{"compound": "wurtzite AlN with Er on 33.3% of the cation sites", "system": "stress-free, one quasi-random Al32Er16N48 cell, single domain", "method": "r²SCAN", "remark": "not checked against measurements", "elastic constant C11 [GPa]": 266, "elastic constant C12 [GPa]": 132, "elastic constant C13 [GPa]": 122, "elastic constant C33 [GPa]": 231, "elastic constant C44 [GPa]": 81}